When ZrLuGe<sub>4</sub> in Amm2, no. 38 is calculated with r2SCAN meta-GGA, the unscreened Drude plasma energy is 4.22 eV, the minimum unscreened plasma energy over polarizations is 2.53 eV, the lowest volume plasmon energy E<sub>p</sub> is 17.18 eV, the −ε′/ε″ (633 nm) is 0.05, the solar absorptance α<sub>s</sub> (opaque) is 41 % and the daylight transmittance of a 10 nm film is 22 %.